{"formula": "Mg–VO pair (threefold O site) in HfO2 at Δμ(O) = −2 eV", "xc": "r²SCAN (Freysoldt)", "remark": "Fermi level 2 eV below the conduction edge", "formation energy E_f [eV]": 2.02}